crystal & system & functional & remark & result \\
\hline
fluorinated bixbyite Y2O3(111) with 3.1 F/nm² & ligand transfer F* + AlCl(CH3)2 → CH3* + AlFCl(CH3), which hands CH3 to a top Y atom (originally bonded to 3 O and 3 F), simulation cell with a 1.94 nm² cross-section parallel to the surface & rev-vdW-DF2//r2SCAN+rVV10 & not checked against measurements; the ligand ends on another atom & energy of reaction between the separated reactants and the separated products 0.92 eV \\
H transfer from adsorbed CH3CCH to the Mo/Si-terminated tetragonal MoSi2(110) surface to give CH2CCH* and H* & - & r2SCAN+rVV10//rev-vdW-DF2 & not checked against measurements & reaction energy at infinite separation of the adsorbed species 0.61 eV \\
slab of Si(111) whose top-layer atoms are each capped with one H & etch step (*Si)SiBr3 + HBr(g) → *SiH + SiBr4(g) (HBr breaking the last Si-Si back bond; once the site has reacted with 2 HBr), computational cell spanning 1.15 nm² in the surface plane & HSE06-D3(BJ)//r2SCAN+rVV10 & not checked against measurements; may include the relief of strain in an etched pit & net energy change from isolated reactants to isolated products -0.96 eV; reaction energy from separated reactants to adsorbed products -1.56 eV; desorption energy E_des of the volatile product 0.60 eV \\
the reaction Hf(CH3O)(MeCp)2N* → Hf(MeCp)2N* + CH3O* on Hf/N-terminated HfN(100) & - & optB88-vdW//rev-vdW-DF2 & this method puts whole depositions too far uphill; an adsorbate's ring lies on the surface, and has nearly left its metal & reaction energy at infinite separation of the adsorbed species 0.17 eV \\
SiIN(CH3)2(a) → N(CH3)2(a) + SiI(a), Ti5Si3(0001), Si/Ti termination & - & r2SCAN+rVV10//rev-vdW-DF2 & not checked against measurements; run without spin, with rev-vdW-DF2's change with spin added; the program warned about an electronic state & reaction energy at infinite separation of the adsorbed species 0.11 eV \\
Langmuir–Hinshelwood step acac(a) + HCOOH(a) → Hacac(a) + HCOO(a) over Pt(111) & Hacac: acetylacetone (enol), acac: acetylacetonate & optB88-vdW//rev-vdW-DF2 & not checked against measurements & reaction energy at infinite separation of the adsorbed species -0.39 eV \\
the reaction Ir(Cp)* + O* → Ir* + cyclo[CH(O)CHCHCHCH]* on Ir(100) & - & RPBE//rev-vdW-DF2 & this method puts whole depositions too far uphill & reaction energy at infinite separation of the adsorbed species 1.25 eV \\
SiH2Cl2* scission to SiH2Cl* + Cl* on Si-terminated IrSi (011) (axis convention b < a < c) precovered by 5.1 F nm⁻² & 1.57 nm² of surface per periodic cell & optB88-vdW//rev-vdW-DF2 & not checked against measurements; it may split as it lands & reaction energy at infinite separation of the adsorbed species -0.30 eV \\
Si0.5Ge0.5(100)-(2×1), with one Cl on each dimer atom & etch step (*Si)GeCl3 + *Si-Cl → *Si-*Si + GeCl4(g), where the two that stay were already bonded before the step (GeCl4 leaving, with a neighbour's Cl; once the site has reacted with 2 HCl), at the Ge that starts bonded to Cl at 2.15, Cl at 2.16, Cl at 2.16 and Si at 2.45 Å, whose 2.45 Å bond breaks, 1.22 nm² cell & rev-vdW-DF2//r2SCAN+rVV10 & not checked against measurements; includes the strain of a crowded layer; may include the relief of strain in an etched pit; one random arrangement of the alloy & reaction energy to the adsorbed products, before desorption 1.16 eV \\
reaction Ta(NH3)Cp(CO)3* → Ta(NH3)Cp(CO)2* + CO* on N-terminated ε-TaN(10-11) & - & optB88-vdW//rev-vdW-DF2 & this method puts whole depositions too far uphill; a bond is so stretched that an adsorbate may be little more than its pieces; a pose with a barely broken bond is lower & reaction energy at infinite separation of the adsorbed species -1.14 eV \\
Al(C2H5)3I* + Cu* → Al(C2H5)2I* + Cu(C2H5)* step on Al/Cu-terminated θ-phase CuAl2(101) & - & optB88-vdW//rev-vdW-DF2 & this method puts whole depositions too far uphill; a bond is so stretched that an adsorbate may be little more than its pieces & reaction energy at infinite separation of the adsorbed species -0.45 eV \\
N2* → 2 N* on NH-precovered Ru(10-15) (8.9 NH/nm²) & 1.35 nm² of surface per periodic cell & optB88-vdW//rev-vdW-DF2 & not checked against measurements; the layer rearranges into a higher form than its reference, and a lower one may exist & reaction energy at infinite separation of the adsorbed species 0.18 eV \\
reaction AlH(N(CH3)2)2* → Al(N(CH3)2)2* + H* on Al-terminated D023-ZrAl3(110) & - & rev-vdW-DF2 & this method puts whole depositions too far uphill & reaction energy at infinite separation of the adsorbed species 0.21 eV \\
Al(CH3)2* + NiCl2* → Al(CH3)2Cl* + NiCl* on Ni(111) & - & RPBE//rev-vdW-DF2 & this method puts whole depositions too far uphill; a bond is so stretched that an adsorbate may be little more than its pieces; a pose with a barely broken bond is lower & reaction energy at infinite separation of the adsorbed species 0.36 eV \\
HI decomposition (HI* → H* + I*) over F-modified Mo(110) with 10.7 F adatoms per nm² & 1.12 nm² of surface per periodic cell & optB88-vdW//rev-vdW-DF2 & not checked against measurements; an adsorbed state may be short-lived; the layer rearranges into a higher form than its reference, and a lower one may exist; the layer has a lower arrangement that the search missed & reaction energy at infinite separation of the adsorbed species -2.11 eV \\
SrTiO3 (amorphous) & reaction Sr-O + HCl → Sr-Cl + H-O of one molecule with one Sr-O bond, attack at Sr in 6-fold O coordination, breaking a typical 2.48 Å bond to O, which has 1 Ti and 3 Sr nearest neighbors and bond angles of 99°, 110° and 149° with that bond & r2SCAN+rVV10 & this method missed its lab check on reaction energies; a learned potential made the glass; other bonds change too; the search is unsure in glasses with a metal; the molecule falls apart with no barrier; the attacked bond doesn't fully break & overall reaction energy from the free gas molecule and guest-free glass to the product (negative if downhill) -0.37 eV \\
the reaction Cu(CF3C(O)CC(CF3)O)* → Cu* + CF3C(O)CC(CF3)O* on Al/Cu-terminated η2-CuAl(001) (axes b < c < a) & - & rev-vdW-DF2 & this method puts whole depositions too far uphill & reaction energy at infinite separation of the adsorbed species -0.21 eV \\
a-SiOₓ (x = 1.75, Si40O70 model) & reaction Si-O + HBr → Si-Br + H-O of one molecule with one Si-O bond, one typical bond, r = 1.63 Å, θ(Si–O–Si) = 137°, nearest neighbors of attacked Si: 4 O, of leaving O: 2 Si & r2SCAN+rVV10 & this method missed its lab check on reaction energies; the glass is a bond-switching model & overall reaction energy from the free gas molecule and guest-free glass to the product (negative if downhill) 1.40 eV \\
adsorbate-free Ag(111) & etch step ClF3(g) → ClF2 (on 3 Ag) + F (on 3 Ag) (ClF3 breaking its Cl-F bond), simulation cell with a 1.15 nm² cross-section parallel to the surface & rev-vdW-DF2//r2SCAN+rVV10 & not checked against measurements & reaction energy from the separated reactants to the product -4.08 eV \\
a-SiC:H with 42 at.% H (modeled as Si40C44H60) & reaction Si-C + HCl → Si-Cl + H-C of one molecule with one Si-C bond, single 1.88 Å Si–C bond, a low-TS choice, attacked Si linked to 3 C and 1 Si, leaving C linked to 2 H and 2 Si at angles of 111°, 111° and 112° to the bond & PBE0-D3(BJ) on r2SCAN+rVV10 geometries & the same calculation in r2SCAN+rVV10 missed its lab check on reaction energies; the glass is a bond-switching model & overall reaction energy from the free gas molecule and guest-free glass to the product (negative if downhill) -0.68 eV \\
amorphous SiO2 (OH/Si = 1/6, modeled as Si36O75H6) & reaction Si-OH + CH3OH → Si-OCH3 + H2O of one molecule with one Si-OH bond, one site selected for a low-lying product, d(Si–O) = 1.62 Å, ∠Si–O–H = 115°, attacked Si with 4 O neighbors, leaving O with 1 H and 1 Si & rev-vdW-DF2 on r2SCAN+rVV10 geometries & the same calculation in r2SCAN+rVV10 missed its lab check on reaction energies; the glass is a bond-switching model & overall reaction energy from the separated molecule and glass to the reacted glass and gaseous by-product (negative if exothermic) -0.19 eV \\
non-crystalline SiCN hydrogenated to 21 at.% H (cell formula Si46N32C26H28) & reaction Si-H + HBr → Si-Br + H2 of one molecule with one Si-H bond, one 1.5 Å bond taken as typical, bond lengths at the attacked Si: 1.50 Å to H and 1.78, 1.82, 1.97 Å to C, outgoing H attached to 1 Si & rev-vdW-DF2 on r2SCAN+rVV10 geometries & the same calculation in r2SCAN+rVV10 missed its lab check on reaction energies; the glass is a bond-switching model; this glass's gap and easiest reactions may be those of defects & overall reaction energy from the separated molecule and glass to the reacted glass and gaseous by-product (negative if exothermic) -0.90 eV \\
adsorbate-free Rh(111) & reaction SiMe3* → SiMe2* + Me* (further dissociation; following SiMe3(NMe2) → SiMe3* + NMe2*; the grafted Si is bonded to one Rh of the surface), cell cross-section 0.99 nm² parallel to the surface & RPBE//r2SCAN+rVV10 & not checked against measurements; its electronic state is in doubt; r2SCAN+rVV10's magnetism here may be an artefact & reaction energy 0.21 eV; ΔE_rxn, product at the best site found 0.03 eV \\
SiH2F* dissociation to SiHF* + H* on the CoSi2(110) surface exposing both Co and Si & - & RPBE//rev-vdW-DF2 & not checked against measurements & reaction energy at infinite separation of the adsorbed species 0.13 eV \\